| Crystal | Symmetry | Functional | Formation energy per atom [eV/atom] |
|---|---|---|---|
| ScPdPtCu | F-43m | DFT (r2SCAN) | -0.8 |
| CaPu(PO<sub>4</sub>)<sub>2</sub> | C2/m | r2SCAN+U | -3.0 |
| SrBiBS<sub>4</sub> | P2<sub>1</sub>/m | DFT (r2SCAN) | -1.0 |
| rubidium silver indium fluoride (Rb<sub>2</sub>AgInF<sub>6</sub>) | Fm-3m | DFT (r2SCAN) | -2.6 |
| potassium thallium zirconium sulfide (KTlZrS<sub>3</sub>) | P2<sub>1</sub>/m | r2SCAN+rVV10 | -1.5 |
| americium triiodide | Cmcm | r2SCAN+rVV10 | -1.4 |
| Fe4CoRh3 | P4/mmm | DFT (r2SCAN) | -0.2 |
| intermetallic TiCoIr<sub>6</sub> | P4/mmm | DFT (r2SCAN) | -0.4 |
| manganese vanadium telluride (MnV<sub>2</sub>Te<sub>4</sub>) | Fd-3m | r2SCAN+rVV10 | -0.5 |
| Li9V5Si2O16 | P-1 | r2SCAN+U | -2.6 |
| Sc<sub>2</sub>IO<sub>6</sub> | P4<sub>2</sub>/mnm | DFT (r2SCAN) | -2.2 |
| cerium promethium holmium nitride (Ce<sub>3</sub>Pm<sub>2</sub>HoN<sub>6</sub>) | C2/m | DFT (r2SCAN) | -1.7 |
| C<sub>6</sub>H<sub>14</sub>Cl<sub>2</sub>N<sub>2</sub>O<sub>2</sub>Pt | Pc | r2SCAN+rVV10 | -0.3 |
| ScZn2 | Imma | DFT (r2SCAN) | -0.4 |
| cesium uranium fluoride (CsUF<sub>5</sub>) | Imma | r2SCAN+U | -3.7 |
| calcium silver fluoride (Ca<sub>3</sub>Ag<sub>5</sub>F<sub>12</sub>) | P-62m | DFT (r2SCAN) | -2.5 |